Simulation summary

Q: What does r2SCAN+rVV10 give for La-substituted HfO₂ in the tetragonal P42/nmc structure (12.5% of cation sites, filled layer by layer in adjacent planes normal to the polar phase's c axis) with charge-balancing vacancies on 3.12% of the O sublattice (Hf₂₈La₄O₆₂ cell at its equilibrium lattice parameters) (remark: the tetragonal cell is distorted, and is tetragonal only on average; the cell is held, and may deform if free; the atoms moved further after the cell was relaxed, which leaves some stress)?
A: The effective phonon frequency of the polar modes is 211 1/cm.